{"compound": "Bi4AsO4Br", "space_group": "C2/m", "method": "DFT (PBE)", "energy of formation [eV/atom]": -0.91}
{"compound": "Co4N", "space_group": "Pm-3m", "system": "+1.6% uniaxial strain along [111]", "method": "SevenNet-l3i5 (machine-learned potential)", "energy relative to the unstrained cell [meV/atom]": 1.027, "uniaxial stress, positive in tension [GPa]": 1.991}
{"compound": "WMoSe2S2", "space_group": "P-6m2", "method": "GFN1-xTB (tight binding)", "remark": "doubtful: it relaxed to a cell whose proportions differ from the given one's by over 8%", "volume [Å³/atom]": 18.2}
{"compound": "Si3NbC4", "space_group": "Cmmm", "method": "r2SCAN+rVV10", "remark": "doubtful: it includes the strain energy of another functional's geometry", "energy of formation [eV/atom]": 0.38}